ordered Sc0.5Al0.5N in Pna21 by GGA-PBEsol -> mean atomic volume 11.9 Å³/atom
AlBNSb in P3m1, neutral Al vacancy, 36-atom cell by r2SCAN meta-GGA -> mean outward NN displacement Δr around the defect 0.420 Å, maximum atomic displacement in the host lattice 0.420 Å
Sc2InGaO6 in R3, germanium replacing gallium, 1 of 4 replaced by DFT-LDA (remark: doubtful: it includes the strain energy of another functional's geometry) -> energy of substitution 2.36 eV
Hf2GeSiO8 in I-4m2, nitrogen replacing oxygen (next to 1 Si), 12.5% N doping by PBE0@PBE -> computed largest energy gap near the Fermi level 2.983 eV, computed energy separation between the highest filled and lowest empty states 2.704 eV, total spin moment per cell 1 Bohr magnetons, largest local spin magnetic moment μ_spin 0.277 Bohr magnetons